First-principles data

Task: estimate the r2SCAN + T-matrix result for an iron atom occupying a carbon lattice site (FeC) in zinc-blende SiC (charge-neutral defect, Fe relaxed from the lattice site to an interstitial-like position next to a vacancy) (remark: not checked against measurements).
Answer: phonon-scattering resonance frequency f_res 3.7 THz

Q: What does HSE06 (partly with r2SCAN force constants) + T-matrix give for an arsenic atom occupying a boron lattice site (AsB) in cubic BN (q = +1, 1 unpaired spin) (remark: not checked against measurements; the defect's scattering is probably a little low; a weak resonance can come from the cell's size; leaves out scattering by the defect's spin or reorientation; from a small supercell, whose images affect the defect strongly)?
A: The phonon-scattering resonance frequency f_res is 7.7 THz.

Task: estimate the HSE06 (partly with r2SCAN force constants) + T-matrix result for substitutional niobium (NbSi) in diamond cubic Si (q = -1, 2 unpaired spins) (remark: not checked against measurements; leaves out scattering by the defect's spin or reorientation; from a small supercell, whose images affect the defect strongly).
Answer: phonon-scattering resonance frequency f_res 2.3 THz

Task: estimate the r2SCAN + T-matrix result for a magnesium interstitial (Mg_i) in 2H-AlN (defect charge of +2) (remark: not checked against measurements; the defect's scattering is probably a little low; a weak resonance can come from the cell's size).
Answer: phonon-scattering resonance frequency f_res 6.0 THz

Q: What does r2SCAN + T-matrix give for an yttrium atom occupying a gallium lattice site (YGa) in zinc-blende GaP (zero net charge) (remark: not checked against measurements)?
A: The phonon-scattering resonance frequency f_res is 1.8 THz.

Task: estimate the r2SCAN + T-matrix result for a lanthanum atom occupying a gallium lattice site (LaGa) in zinc-blende GaAs (neutral charge state, relaxed off-site La configuration) (remark: not checked against measurements; rough, as an atom is too loosely held to be harmonic).
Answer: phonon-scattering resonance frequency f_res 0.97 THz

Task: estimate the r2SCAN + T-matrix result for substitutional molybdenum (MoC) in cubic diamond (C) (q = +1, 1 unpaired spin) (remark: not checked against measurements; leaves out scattering by the defect's spin or reorientation; rough, as its electronic state depends on the k-points).
Answer: phonon-scattering resonance frequency f_res 3.9 THz

Q: What does PBEsol (partly with r2SCAN force constants) + T-matrix give for a magnesium interstitial (Mg_i) in α-Ge (defect charge of +2) (remark: not checked against measurements; the host's gap nearly or wholly closes in this functional)?
A: The phonon-scattering resonance frequency f_res is 4.3 THz.

Task: estimate the r2SCAN + T-matrix result for a nickel interstitial (Ni_i) in B3 AlAs (zero net charge) (remark: not checked against measurements).
Answer: phonon-scattering resonance frequency f_res 1.9 THz

Q: What does HSE06 (partly with r2SCAN force constants) + T-matrix give for Sb on Si's site in beta-Si3N4 (P63/m) (charge +1) (remark: not checked against measurements; the defect's scattering is probably a little low; a weak resonance can come from the cell's size; this method makes the pure crystal's conductivity far too high)?
A: The phonon-scattering resonance frequency f_res is 4.5 THz.

Q: What does r2SCAN + T-matrix give for a zirconium atom occupying an aluminum lattice site (ZrAl) in alpha-Al2O3 (defect charge of +1) (remark: not checked against measurements; the defect's scattering is probably a little low; a weak resonance can come from the cell's size)?
A: The phonon-scattering resonance frequency f_res is 4.1 THz.

Q: What does r2SCAN + T-matrix give for a lanthanum atom occupying a gallium lattice site (LaGa) in ZnInGaO4 (zinc indium gallium oxide) (R3m) (ordered host, defect in charge state 0) (remark: not checked against measurements; the real, disordered material conducts heat much less well)?
A: The phonon-scattering resonance frequency f_res is 1.9 THz.

Task: estimate the PBEsol (partly with r2SCAN force constants) + T-matrix result for a copper atom occupying a magnesium lattice site (CuMg) in MgO (magnesium oxide) (Fm-3m) (defect charge of -1) (remark: not checked against measurements; the defect's scattering is probably a little low; a weak resonance can come from the cell's size).
Answer: phonon-scattering resonance frequency f_res 2.8 THz

Q: What does HSE06 (partly with r2SCAN force constants) + T-matrix give for H on O's site in wurtzite ZnO (P63mc) (charge +1) (remark: not checked against measurements; the defect's scattering is probably a little low; a weak resonance can come from the cell's size; rough, as an atom is too loosely held to be harmonic)?
A: The phonon-scattering resonance frequency f_res is 1.1 THz.

Task: estimate the HSE06 (partly with r2SCAN force constants) + T-matrix result for a lead atom occupying a germanium lattice site (PbGe) in zinc-blende Ge0.5Si0.5 (ordered host, defect in charge state 0) (remark: not checked against measurements; the real, disordered material conducts heat much less well).
Answer: phonon-scattering resonance frequency f_res 1.9 THz

Q: What does HSE06 (partly with r2SCAN force constants) + T-matrix give for a germanium atom occupying a gallium lattice site (GeGa) in alpha-Ga2O3 (R-3c) (defect charge of +1) (remark: not checked against measurements; the defect's scattering is probably a little low; a weak resonance can come from the cell's size)?
A: The phonon-scattering resonance frequency f_res is 3.5 THz.

Q: What does PBEsol (partly with r2SCAN force constants) + T-matrix give for a zirconium atom occupying a boron lattice site (ZrB) in zinc-blende BAs (net charge +1, off-centre Zr in the optimised geometry) (remark: not checked against measurements; from a small supercell, whose images affect the defect strongly)?
A: The phonon-scattering resonance frequency f_res is 3.1 THz.

Task: estimate the r2SCAN + T-matrix result for a niobium atom occupying a tin lattice site (NbSn) in rutile SnO2 (P42/mnm) (defect charge of +1) (remark: not checked against measurements; the defect's scattering is probably a little low; a weak resonance can come from the cell's size; the change in the bonds probably reaches beyond the atoms calculated).
Answer: phonon-scattering resonance frequency f_res 2.6 THz

Task: estimate the PBEsol (partly with r2SCAN force constants) + T-matrix result for a boron interstitial (B_i) in wurtzite GaN (P63mc) (defect charge of +3) (remark: not checked against measurements; the defect's scattering is probably a little low; a weak resonance can come from the cell's size; from a small supercell, whose images affect the defect strongly; rough, as an atom is too loosely held to be harmonic; the force constants are rough).
Answer: phonon-scattering resonance frequency f_res 1.3 THz

Task: estimate the r2SCAN + T-matrix result for P on N's site in wurtzite InN (P63mc) (neutral) (remark: not checked against measurements).
Answer: phonon-scattering resonance frequency f_res 2.2 THz